{"formula": "a-SiO₂ slab with a trimethylsilyloxy surface density of 2.1/nm² and a surface OH density of 2.1/nm²", "case": "etch step (*O)3Si(OSi(CH3)3) + H2O(g) → (*O)2Si(OH)(OSi(CH3)3) + *OH (H2O breaking the Si-O back bond), Si site with initial Si-O bond lengths of 1.59, 1.61, 1.65 and 1.65 Å, cleavage of the 1.65 Å bond, 1.45 nm² surface cell", "xc": "RPBE//r2SCAN+rVV10", "remark": "r2SCAN+rVV10 missed its lab check on barriers; one patch of a glass that a learned potential made; one site of one small amorphous model", "barrier height ΔE‡ above the adsorbed pre-reaction complex [eV]": 0.96, "ΔETS vs. isolated reactants [eV]": 0.92, "ΔE‡_rev [eV]": 2.13}
{"formula": "orthorhombic HfO₂ (hafnium(IV) oxide)", "sg": "Pca2₁", "case": "interstitial H atom complexed with O-site N, charge +1, spin 1/2, on the O site with 3 Hf at a mean 2.10 Å, about C1 symmetry, nucleus: Hf with 6 O at 2.03 to 2.25 Å and 1 N at 2.22 Å, 2.22 Å from the atom with the most spin", "xc": "PBEsol on HSE06 geometries", "remark": "this charge is never the stable one; the electron may be partly the host's own; the isotropic part lacks core polarization", "A_iso(¹⁷⁷Hf) [MHz]": -6.49, "¹⁷⁷Hf anisotropic hyperfine parameter b (A∥ = a + 2b) [MHz]": 0.72}
{"formula": "otherwise hydrogen-saturated 2×1 silicon (001) surface", "case": "band of the antisymmetric Ge-H stretch of GeH3 bonded to Ge (2 modes per cell) at the reacting site after the step Ge2H6(g) → Ge2H5* + H* (at the two atoms of one dimer (bare Si and bare Ge)), cell covering 2.4 square nanometres", "xc": "r2SCAN+rVV10", "remark": "not checked against measurements; the product may have lower forms", "infrared intensity per cell for polarization perpendicular to the surface [km/mol]": 81}
{"formula": "excess sulfur atom in a-Ti₃₅Al₁₅N₅₀", "case": "not ZPE-corrected, mean across cells", "xc": "DFT-r2SCAN", "remark": "not checked against measurements; a site's energy may be too low, if the glass itself settled; a most stable site has a host atom moved to another place, and a lower one may have been missed; the glass itself settled at a site, which makes this unsure; a learned potential made the glass", "solution energy per atom at the most stable site relative to triplet S₂ gas [eV]": -2.79}
{"formula": "bare Ru(0001)", "case": "surface Ru atom (bonded to 9 Ru, and to C of the adsorbate; level with the adsorbate-free surface's top heavy atom) beside intact adsorbed ZrCp(NMe2)3, coverage 0.99 per nm²", "xc": "RPBE ΔSCF on r2SCAN+rVV10 geometries", "remark": "its lab check passed, but had no case like this; partly dissociated, with a bond stretched by over 18%", "Ru 3d5/2 core-level binding energy relative to EF (calibrated against one experimental peak) [eV]": 279.59, "Ru 3d5/2 binding energy shift relative to the substrate peak [eV]": -0.41}
{"formula": "H-terminated Ge(100)-(2×1) (one H per dimer atom)", "case": "etch step (*Ge)2(*GeH)Ge• + CF3I(g) → (*Ge)2(*GeH)GeI + CF3(g) (the dangling bond taking I from CF3I), computational cell spanning 1.28 nm² in the surface plane", "xc": "r2SCAN+rVV10", "remark": "this method missed its lab check on barriers; no saddle was found; semilocal DFT tends to lower or remove radicals' barriers; the barrier from the intact adsorbed state is unknown", "activation energy relative to the start of the reaction path [eV]": 0.00, "largest forward energy span between any two states of the reaction profile, including desorption [eV]": 0.13}
{"formula": "GaN(0001) with three F for every four top Ga atoms and adsorbed CH₄", "case": "molecular adsorption, coverage 0.95 nm⁻²", "xc": "r2SCAN+rVV10", "remark": "the slab has an unscreened polarization field; a bond of the surface opens", "surface deformation energy [eV]": 0.53, "adsorbate strain energy (distortion/interaction analysis) [eV]": 0.16, "interaction energy between the distorted adsorbate and distorted surface [eV]": -0.99, "nonlocal correlation contribution to the adsorption energy (dispersion) [eV]": -0.16, "change in zero-point energy upon adsorption [eV]": 0.06, "top harmonic vibrational wavenumber of the adsorbate [1/cm]": 3196}
{"formula": "β-Si₃N₄(0001) covered with NH₂ (6.0 nm⁻²) and NH (6.0 nm⁻²)", "case": "band of the symmetric N-C stretch of CH3 bonded to N (3 modes per cell) at the reacting site after the step N-H* + Hf(NMe2)4 → N-Hf(NMe2)3* + HNMe2, cell covering 1.5 square nanometres", "xc": "r2SCAN+rVV10", "remark": "such values missed their lab check in r2SCAN+rVV10; the product may have lower forms", "position of the band's lowest-lying mode in the harmonic approximation [1/cm]": 962, "maximum harmonic wavenumber among the band's modes [1/cm]": 997}